Simulation summary

Q: What does r2SCAN-D4/SMD//B3LYP-D4 give for the conversion of CH₃C(O)OOH and Ge(OH)(GeH₃)₂(SiH₃) to CH₃COOH and Ge(OH)(GeH₃)₂(OSiH₃) in an aqueous medium (pure water as a continuum only, non-dissociated solutes at 1 mol/L) (remark: checked against only a few measurements)?
A: The Gibbs energy of reaction at 25 °C is -428.3 kJ/mol.

Q: What does r2SCAN on HSE06 geometries give for a substitutional nitrogen impurity at the oxygen site (N_O) in cassiterite (SnO₂) (charge 0, spin 1/2, about C2v symmetry, nucleus: O with 3 Sn at 2.04 to 2.08 Å, 2.66 Å from the atom with the most spin) (remark: in a test radical the isotropic part was over 25% off the all-electron value)?
A: The isotropic ¹⁷O hyperfine coupling a is 5.82 MHz and the axial ¹⁷O hyperfine coupling b (A∥ = a + 2b) is -1.46 MHz.

Task: estimate the transition-state theory on optB88-vdW//r2SCAN+rVV10 result for the reaction [C4H12NSi]* + Ru(tmm)(CO)3 → [C4H12NSi]Ru(tmm)(CO)2* + CO (Ru(tmm)(CO)3 = tricarbonyl(trimethylenemethane)ruthenium) at a full inhibitor layer of bis(dimethylamino)dimethylsilane (bound by SiMe2(NMe2)2 + H* → SiC4H12N* + C2H7N; 2.0 per nm²) on a-TiO₂ with a surface OH coverage of 4.1 per nm² (surface cell area 1.46 nm², p = 10 Pa) (remark: not checked against measurements; an unconfirmed saddle; one patch of a glass that a learned potential made; with estimated vibrations).
Answer: log10 of the rate constant of the reaction from the adsorbed state in s⁻¹ (250 °C) -4.9

Q: What does LAK on r2SCAN geometries give for an In atom (bonded to 5 O; 3.24 Å from the defect) at interstitial H (charge -1; as a hydroxyl; nearest metals Zn at 2.4 Å, In at 2.6 Å, In at 2.6 Å, Zn at 2.8 Å and In at 3.2 Å) in amorphous InGaZnO₄ (remark: such values missed their lab check, which had only other elements; a learned potential made the glass; it may ionize in a larger cell; metals trap two of the electrons, and in HSE06 such forms are almost never as stable as charge +1; includes a lasting rearrangement of the glass)?
A: The quadrupole coupling C_Q of ¹¹⁵In is 89 MHz.